1. GaIn<sub>3</sub>P<sub>4</sub> (P-43m): PBEsol's bands and phonons, by Fröhlich's formula larger of the electron and hole Fröhlich coupling constants 0.2